When an In atom (bonded to 5 O; to 6 O without the defect; 3.61 Å from the defect) at interstitial H (charge -1; as a hydroxyl; nearest metals Zn at 2.4 Å, Ga at 2.4 Å, Ga at 2.5 Å, In at 2.7 Å and Zn at 2.7 Å) in amorphous InGaZnO₄ cooled from the melt at 270 K/ps is calculated with LAK on r2SCAN geometries (remark: such values missed their lab check, which had only other elements; a learned potential made the glass; the structure isn't a minimum in HSE06; it may ionize in a larger cell; metals trap two of the electrons, and in HSE06 such forms are almost never as stable as charge +1; the sign means little, as η is near 1), the ¹¹⁵In NMR quadrupolar coupling parameter C_Q is 245 MHz.